| compound | space group | system | functional | remark | result |
|---|---|---|---|---|---|
| rhombohedral Bi$_{2}$Se$_{3}$ | R$\bar{3}$m, #166 | Ca-on-Bi substitution ($\mathrm{Ca_{Bi}}$) | DD-RSH-CAM | this method missed its lab check | most positive thermodynamically stable charge state 0.00 e; lowest stable net charge -1 e |
| yttrium aluminum garnet (Y$_{3}$Al$_{5}$O$_{12}$) | - | Ir-on-Y substitution ($\mathrm{Ir_{Y}}$) | r2SCAN with HSE06 band edges | the carriers may be the host's own; a charge may not be stable | most positive thermodynamically stable charge state 3 e |
| CaF2 | Fm-3m | K on Ca's site | HSE06 | a further charge may be stable; not checked against measurements | most positive thermodynamically stable charge state 1 e; lowest stable net charge -1 e |
| β-Si$_{3}$N$_{4}$ | - | K-on-Si substitution ($\mathrm{K_{Si}}$) | DD-RSH-CAM | a further charge may be stable | most positive thermodynamically stable charge state 1 e |
| Al2SbAs | P-4m2 | interstitial Co, an ordered alloy | HSE06 | a lower state may be missing; a further charge may be stable; this method missed its lab check | most positive thermodynamically stable charge state 1 e; lowest stable net charge 0.00 e |
| ordered In$_{0.5}$Al$_{0.5}$P | P$\bar{4}$m2, #115 | Sr-on-Al substitution ($\mathrm{Sr_{Al}}$) | DD-RSH-CAM | a further charge may be stable; this method missed its lab check | most positive thermodynamically stable charge state 0.00 e; lowest stable net charge -1 e |
| HfZrO4 | Cmmm | In on Hf's site | r2SCAN with HSE06 band edges | this method missed its lab check | most positive thermodynamically stable charge state 1 e |
| rhombohedral BaTiO3 | R3m | interstitial Ru | r2SCAN with HSE06 band edges | a lower state may be missing; a further charge may be stable; a charge may not be stable; the carriers may be the host's own | most positive thermodynamically stable charge state 6 e |
| cubic Y2O3 | Ia-3 | interstitial Co | HSE06 | a lower state may be missing; a charge may not be stable; the carriers may be the host's own; this method missed its lab check | most positive thermodynamically stable charge state 4 e; lowest stable net charge -2 e |
| ordered In$_{0.25}$Al$_{0.75}$P | P$\bar{4}$3m, #215 | Ti interstitial ($\mathrm{Ti_{i}}$), ordered phase of the alloy | HSE06 | a lower state may be missing; a charge may not be stable; a further charge may be stable; this method missed its lab check | most positive thermodynamically stable charge state 4 e |
| ordered Mg$_{0.5}$Zn$_{0.5}$O | Pmc2$_{1}$, #26 | Br-on-O substitution ($\mathrm{Br_{O}}$), chemically ordered alloy, host site 2a with 2 Mg/2 Zn coordination, d$_{avg}$ = 1.98 Å | DD-RSH-CAM | a further charge may be stable; this method missed its lab check | most positive thermodynamically stable charge state 1 e; lowest stable net charge 0.00 e |
| Bi3SbTe6 | R-3m | interstitial P, an ordered alloy | DD-RSH-CAM | a lower state may be missing; a charge may not be stable; a further charge may be stable; this method missed its lab check | most positive thermodynamically stable charge state 3 e; lowest stable net charge -1 e |
| wurtzite ZnO | P63mc | Si on O's site | HSE06 | - | most positive thermodynamically stable charge state 6 e |
| ordered In$_{0.125}$Al$_{0.875}$N | Cm, #8 | Na-on-Al substitution ($\mathrm{Na_{Al}}$), ordered alloy, Wyckoff position 2a, coordinated by 4 N at an average distance of 1.91 Å | DD-RSH-CAM | a charge may not be stable; a further charge may be stable | most positive thermodynamically stable charge state 4 e |
| B-Nb2O5 | C2/c | interstitial Cr | DD-RSH-CAM | a lower state may be missing; a further charge may be stable; this method missed its lab check | most positive thermodynamically stable charge state 5 e; lowest stable net charge 0.00 e |
| ZrO2 | P42/nmc | Gd on Zr's site | HSE06 | not checked against measurements | most positive thermodynamically stable charge state 1 e; lowest stable net charge -1 e |
| 2H-MoSe$_{2}$ | P6$_{3}$/mmc, #194 | Mn-on-Mo substitution ($\mathrm{Mn_{Mo}}$) | DD-RSH-CAM | a further charge may be stable; this method missed its lab check | most positive thermodynamically stable charge state 1 e; lowest stable net charge -3 e |
| ordered Mg$_{0.25}$Zn$_{0.75}$Se | P$\bar{4}$3m, #215 | Cu-on-Mg substitution ($\mathrm{Cu_{Mg}}$), ordered phase of the alloy | r2SCAN with HSE06 band edges | this method missed its lab check | most positive thermodynamically stable charge state 1 e; lowest stable net charge -1 e |
| zinc-blende GaSb | F-43m | Br on Sb's site | r2SCAN+rVV10 with HSE06 band edges | a further charge may be stable | most positive thermodynamically stable charge state 2 e; lowest stable net charge 0.00 e |
| Si$_{2}$CN$_{4}$ | Aea2, #41 | Pt-on-C substitution ($\mathrm{Pt_{C}}$) | DD-RSH-CAM | the carriers may be the host's own; a charge may not be stable | most positive thermodynamically stable charge state 2 e; lowest stable net charge -4 e |
| Zn4SeS3 | P-43m | interstitial Cu, an ordered alloy | r2SCAN with HSE06 band edges | a lower state may be missing; a charge may not be stable; a further charge may be stable | most positive thermodynamically stable charge state 1 e; lowest stable net charge -1 e |
| monoclinic As$_{2}$Se$_{3}$ | P2$_{1}$/c, #14 | Li-on-As substitution ($\mathrm{Li_{As}}$), Wyckoff position 4e, coordinated by 3 Se at 2.42 Å on average | DD-RSH-CAM | - | most positive thermodynamically stable charge state 2 e; lowest stable net charge -2 e |
| BiSbTe$_{3}$ | P2/m, #10 | Ca-on-Sb substitution ($\mathrm{Ca_{Sb}}$), ordered phase of the alloy | HSE06 | this method missed its lab check | most positive thermodynamically stable charge state 0.00 e; lowest stable net charge -1 e |
| wurtzite BeO | P6$_{3}$mc, #186 | Cr interstitial ($\mathrm{Cr_{i}}$) | r2SCAN with HSE06 band edges | a lower state may be missing; a charge may not be stable; a further charge may be stable; the carriers may be the host's own | most positive thermodynamically stable charge state 4 e |